At the r2SCAN meta-GGA level, interfacial C in coherently matched Ir(111)/Ru(0001) (Γ = 1/0.77 atoms/nm², 1:1 interface supercell, twisted by 0°, Ru lattice strained 0.5% and 0.5%) (remark: this method missed its lab check; an idealized interface, with no sites tried inside the Ru; the conductor would break within itself first) shows a Δ(2γ_int) per solute atom in the Rice-Wang model, solute on the Ru fracture surface (negative = embrittling) of -2.25 eV and an areal change in interface separation energy caused by the solute, solute left on the Ru surface of -0.47 J/m2.